Calculated properties

compound  space group  case  functional  result
CrTiCN  Cm  -2.4% biaxial strain in the (001) plane  DFT (LDA)  density of states within about 0.4 eV of the Fermi energy 0.631 states/eV per atom; maximum atom-resolved spin moment 1.010 μ_B
hafnium phosphide (Hf3P4)  I-43d  -  DFT-PBE  density of states within about 0.4 eV of the Fermi energy 0.178 states/eV per atom
Nb2MoO6  P42/mnm  -  DFT-PBEsol  density of states within about 0.4 eV of the Fermi energy 0.396 states/eV per atom
Sc2InB3N6  Amm2  -  DFT-PBE  density of states within about 0.4 eV of the Fermi energy 0.179 states/eV per atom